{"compound": "monoclinic As₃Ga₅NP", "space_group": "Cm, No. 8", "system": "at 2 gigapascals", "method": "GAM", "computed direct band gap [eV]": 0.211}